Simulation summary

Formula; Space group; Case; Method; Remark; Result
tetragonal MgZnSe₂; P-4m2; substitutional F impurity at the Se site (F_Se), atomically ordered alloy; r2SCAN+rVV10 with HSE06 band edges; this method missed its lab check; "most positive thermodynamically stable charge state 1 e; minimum stable charge q_min -1 e"
monoclinic gallium oxide; -; Zr-O pair (Zr_Ga–Oᵢ), charge 0, spin 1/2, on the Ga site with 6 O at a mean 2.00 Å, about C1 symmetry, nucleus: Ga with 5 O at 1.86 to 2.00 Å, 2.0 Å from the atom with the most spin; PBEsol on HSE06 geometries; "this charge is never the stable one; the isotropic part lacks core polarization"; "gallium-69 contact hyperfine constant -66.0 MHz; dipolar hyperfine coupling T(⁶⁹Ga) (A∥ = A_iso + 2T) -1.22 MHz"